Calculated properties

Calculations on V4MoIr5 [P4/mmm, No. 123] with r2SCAN yield a mean density of states in a window of roughly ±0.2 eV centred on E_F of 0.960 states/eV per atom.
With PBEsol+SOC, we obtain for Fe3Co2 [P-3m1] a mean density of states in a window of roughly ±0.2 eV centred on E_F of 0.678 states/eV per atom, a maximum local spin moment of 2.722 μ_B and a largest single-atom μ_orb (magnitude) of 0.063 μ_B.